Computed values

LDA gives RhCoZnSn (F4̄3m, No. 216) a density of states within about 0.4 eV of the Fermi level of 0.608 states/eV per atom and a largest spin moment on one atom of 0.000 μB.
TM gives a neutral Mo vacancy in MoCr2 (Fd-3m) (24-atom cell) a density of states within about 0.4 eV of the Fermi level of 1.083 states/eV per atom.
GGA-PBEsol predicts that a neutral vacancy on the barium sublattice in Ba₂Au₄GaGe₃ (P4̄m2, No. 115) (30-atom cell) (remark: doubtful: the average over energy may be far from the value at the Fermi level itself, and can even change the other way) has a density of states within about 0.4 eV of the Fermi level of 0.491 states/eV per atom.
rev-vdW-DF2 predicts that Mg substituting for In in Zr6CoIn2 (P-62m) (16.7% Mg) has a density of states within about 0.4 eV of the Fermi level of 1.179 states/eV per atom.
HSE gives a sulfur substitutional on oxygen (site 2 of 3) in BaSrRhO₃ (C2/m, No. 12) (1 in 18) a density of states within about 0.4 eV of the Fermi level of 0.258 states/eV per atom.
r²SCAN+rVV10 predicts that NbW₃S₃Se₅ (P3m1, No. 156) has a density of states within about 0.4 eV of the Fermi level of 0.245 states/eV per atom.
GGA-PBEsol predicts that a neutral Fe vacancy (10-fold site) in HfFe5B2 (Immm) (24-atom cell) has a density of states within about 0.4 eV of the Fermi level of 0.728 states/eV per atom, a spin polarisation near the Fermi level of -7.38 %, a net spin moment of the cell of 24.3 μB and a largest spin moment on one atom of 1.861 μB.
GGA-PBEsol predicts that a gallium substitutional on indium in PdCu₄In (F4̄3m, No. 216) (1 in 4) has a density of states within about 0.4 eV of the Fermi level of 0.375 states/eV per atom.